Formula  Symmetry  Case  Theory  Remark  Result
hexagonal K2Mo3As3  P-6m2, No. 187  point defect H_i^0, cell size N_atoms = 32  DFT (r2SCAN)  -  density of states within about 0.4 eV of the Fermi level 0.436 states/eV per atom
tetragonal Sc2AgGa  P4/mmm, No. 123  -  DFT (LDA)  -  density of states within about 0.2 eV of the Fermi level 0.753 states/eV per atom; mean Fermi velocity 3.127 10⁵ m/s
LaOH  R-3m  (11-20) surface, 10.0 Å film  HISS  -  theoretical band gap 3.97 eV
tetragonal FeAlO4  I41md, No. 109  -  DFT (PBEsol)  not the ground state; without LO-TO splitting  highest zone-center phonon frequency 774 cm⁻¹
tetragonal Mg2Rh2Al  P4/mbm, No. 127  point defect Rh_Al^0, cell size N_atoms = 40  DFT (r2SCAN)  -  density of states within about 0.4 eV of the Fermi level 0.309 states/eV per atom
tetragonal ordered Hf0.75Zr0.25C  P4/mmm, No. 123  (1 1 0) facet, 11.6 Å slab  HISS  -  theoretical band gap 0.00 eV
cubic BaSrLaFeO6  F-43m, No. 216  -  MACE-MPA-0 (machine-learned potential)  not the ground state  volume 14.9 Å³ per atom
tetragonal ordered TiTa2.5Nb0.5  I4/mmm, No. 139  -  r²SCAN-L  -  density of states within about 0.4 eV of the Fermi level 1.520 states/eV per atom